DFT results

Compound; Space group; Case; Functional; Volume [Å³ per atom]
TiRh4ZnCdAl; P4/mmm; 1 + 1 superlattice; r²SCAN; 14.4
hexagonal KInO2; P63/mmc, hexagonal; -; DFT-LDA; 13.7
monoclinic GaBiSe; C2/m, monoclinic; -; r2SCAN+D3(BJ); 28.7
trigonal Pb2H2O2ClBr; P3m1, trigonal; -; DFT-LDA; 18.1